Calculated properties

With LAK + Landauer transport, we obtain for the Mo-doped Σ5 (310)[001] symmetric tilt grain boundary in bcc W (solute in place of W, solute density per area 6.3 nm⁻²) (remark: the same calculation in r2SCAN missed its lab check on pure metals' clean boundaries; may not be converged) an added area-specific resistance vs. the undoped boundary of -0.080 fΩ m², an AR of 1.21 fΩ m², a ⟨R⟩, average electron reflection probability of 48.0 % and a Landauer–Büttiker conductance per unit area of 0.3982 ×10¹⁵ S/m².